{"formula": "K3La2AcSe6", "sg": "C2/m", "xc": "r²SCAN+rVV10", "average Bader volume of K [Å^3]": 22.0, "average Bader volume of La [Å^3]": 22.5, "average Bader volume of Ac [Å^3]": 25.9, "average Bader volume of Se [Å^3]": 42.3}
{"formula": "SrPdSnGe2", "sg": "I4mm", "xc": "r²SCAN", "average Bader volume of Sr [Å^3]": 19.6, "average Bader volume of Pd [Å^3]": 22.6, "average Bader volume of Sn [Å^3]": 26.9, "average Bader volume of Ge [Å^3]": 22.1}
{"formula": "PrNi3In6", "sg": "Pmmn", "xc": "r²SCAN", "average Bader volume of Pr [Å^3]": 22.5, "average Bader volume of Ni [Å^3]": 15.2, "average Bader volume of In [Å^3]": 21.9}
{"formula": "Y4Rh3Zn", "sg": "P4/mmm", "xc": "r²SCAN", "average Bader volume of Y [Å^3]": 15.2, "average Bader volume of Rh [Å^3]": 27.0, "average Bader volume of Zn [Å^3]": 22.6}
{"formula": "RhIrIn4", "sg": "P4/mmm", "xc": "r²SCAN", "average Bader volume of Rh [Å^3]": 19.7, "average Bader volume of Ir [Å^3]": 23.0, "average Bader volume of In [Å^3]": 21.2}
{"formula": "Pb6Se5", "sg": "C2/m", "xc": "r²SCAN+rVV10", "average Bader volume of Pb [Å^3]": 29.0, "average Bader volume of Se [Å^3]": 31.0}
{"formula": "Ca2ZnGa3", "sg": "Fmmm", "xc": "r²SCAN", "average Bader volume of Ca [Å^3]": 14.2, "average Bader volume of Zn [Å^3]": 22.4, "average Bader volume of Ga [Å^3]": 26.0}
{"formula": "Zr4Ru2N", "sg": "Fd-3m", "xc": "r²SCAN", "average Bader volume of Zr [Å^3]": 14.2, "average Bader volume of Ru [Å^3]": 24.5, "average Bader volume of N [Å^3]": 12.4}
{"formula": "C10H6Cl4CuF2N2", "sg": "P-1", "xc": "r²SCAN+rVV10", "average Bader volume of Cu [Å^3]": 10.8, "average Bader volume of C [Å^3]": 9.4, "average Bader volume of N [Å^3]": 11.7, "average Bader volume of H [Å^3]": 5.7, "average Bader volume of Cl [Å^3]": 28.7, "average Bader volume of F [Å^3]": 16.3}
{"formula": "CrCoAlB2", "sg": "Amm2", "xc": "r²SCAN", "average Bader volume of Cr [Å^3]": 10.7, "average Bader volume of Co [Å^3]": 11.3, "average Bader volume of Al [Å^3]": 6.8, "average Bader volume of B [Å^3]": 8.7}
{"formula": "BaPd5Si3", "sg": "Cmcm", "xc": "r²SCAN", "average Bader volume of Ba [Å^3]": 25.2, "average Bader volume of Pd [Å^3]": 18.5, "average Bader volume of Si [Å^3]": 14.2}
{"formula": "Ti4CoPd3", "sg": "P4/mmm", "xc": "r²SCAN", "average Bader volume of Ti [Å^3]": 10.6, "average Bader volume of Co [Å^3]": 16.4, "average Bader volume of Pd [Å^3]": 20.3}
{"formula": "TiTaFe4", "sg": "F-43m", "xc": "r²SCAN", "average Bader volume of Ti [Å^3]": 10.2, "average Bader volume of Ta [Å^3]": 16.1, "average Bader volume of Fe [Å^3]": 13.3}
{"formula": "Y4InAsTe2", "sg": "P2/m", "xc": "r²SCAN+rVV10", "average Bader volume of Y [Å^3]": 17.0, "average Bader volume of In [Å^3]": 39.8, "average Bader volume of As [Å^3]": 35.5, "average Bader volume of Te [Å^3]": 40.9}
{"formula": "ScMo6S8", "sg": "P1", "xc": "r²SCAN", "average Bader volume of Sc [Å^3]": 11.5, "average Bader volume of Mo [Å^3]": 13.2, "average Bader volume of S [Å^3]": 23.4}
{"formula": "Mg2Ir2Al", "sg": "Immm", "xc": "r²SCAN", "average Bader volume of Mg [Å^3]": 5.8, "average Bader volume of Ir [Å^3]": 32.7, "average Bader volume of Al [Å^3]": 7.0}
{"formula": "Ba3NbAs4", "sg": "Pnma", "xc": "r²SCAN+rVV10", "average Bader volume of Ba [Å^3]": 28.7, "average Bader volume of Nb [Å^3]": 18.2, "average Bader volume of As [Å^3]": 36.2}
{"formula": "Sc2NiB6", "sg": "Pbam", "xc": "r²SCAN", "average Bader volume of Sc [Å^3]": 9.1, "average Bader volume of Ni [Å^3]": 10.2, "average Bader volume of B [Å^3]": 9.0}
{"formula": "AuF5", "sg": "C2/c", "xc": "r²SCAN+rVV10", "average Bader volume of Au [Å^3]": 11.9, "average Bader volume of F [Å^3]": 13.9}
{"formula": "KBaRhF6", "sg": "F-43m", "xc": "r²SCAN", "average Bader volume of K [Å^3]": 17.9, "average Bader volume of Ba [Å^3]": 23.3, "average Bader volume of Rh [Å^3]": 11.2, "average Bader volume of F [Å^3]": 13.8}
{"formula": "La2CoRhGe4", "sg": "Amm2", "xc": "r²SCAN", "average Bader volume of La [Å^3]": 21.8, "average Bader volume of Co [Å^3]": 14.6, "average Bader volume of Rh [Å^3]": 20.0, "average Bader volume of Ge [Å^3]": 20.5}
{"formula": "AgBiVO5", "sg": "P-1", "xc": "r²SCAN", "average Bader volume of Ag [Å^3]": 15.9, "average Bader volume of Bi [Å^3]": 19.5, "average Bader volume of V [Å^3]": 7.7, "average Bader volume of O [Å^3]": 14.6}
{"formula": "Y2O3 (yttrium oxide)", "sg": "R-3c", "xc": "r²SCAN", "average Bader volume of Y [Å^3]": 12.8, "average Bader volume of O [Å^3]": 15.7}
{"formula": "Ba3ZnIn4", "sg": "Pmmn", "xc": "r²SCAN", "average Bader volume of Ba [Å^3]": 32.6, "average Bader volume of Zn [Å^3]": 23.6, "average Bader volume of In [Å^3]": 39.3}
{"formula": "Zr4Zn", "sg": "I4/m", "xc": "r²SCAN", "average Bader volume of Zr [Å^3]": 20.9, "average Bader volume of Zn [Å^3]": 22.8}
{"formula": "CuCoF5", "sg": "C2/c", "xc": "r²SCAN+U", "average Bader volume of Cu [Å^3]": 10.4, "average Bader volume of Co [Å^3]": 7.1, "average Bader volume of F [Å^3]": 13.9}
{"formula": "Fr4As2O5", "sg": "Cm", "xc": "r²SCAN+rVV10", "average Bader volume of Fr [Å^3]": 38.8, "average Bader volume of As [Å^3]": 22.6, "average Bader volume of O [Å^3]": 16.9}
{"formula": "TiFeCo2Ir2Ga2", "sg": "P-4m2", "xc": "r²SCAN", "average Bader volume of Ti [Å^3]": 8.8, "average Bader volume of Fe [Å^3]": 10.2, "average Bader volume of Co [Å^3]": 11.9, "average Bader volume of Ir [Å^3]": 20.0, "average Bader volume of Ga [Å^3]": 11.2}
{"formula": "HfNiCu", "sg": "I4mm", "xc": "r²SCAN", "average Bader volume of Hf [Å^3]": 13.2, "average Bader volume of Ni [Å^3]": 15.1, "average Bader volume of Cu [Å^3]": 14.7}
{"formula": "BaPb(SO4)2", "sg": "Pmc21", "xc": "r²SCAN", "average Bader volume of Ba [Å^3]": 22.8, "average Bader volume of Pb [Å^3]": 20.9, "average Bader volume of S [Å^3]": 3.4, "average Bader volume of O [Å^3]": 14.4}
{"formula": "Na2MnF4", "sg": "Pbam", "xc": "r²SCAN+U", "average Bader volume of Na [Å^3]": 8.2, "average Bader volume of Mn [Å^3]": 10.0, "average Bader volume of F [Å^3]": 15.4}
{"formula": "Zr6NbPd5", "sg": "Immm", "xc": "r²SCAN", "average Bader volume of Zr [Å^3]": 15.0, "average Bader volume of Nb [Å^3]": 21.5, "average Bader volume of Pd [Å^3]": 22.7}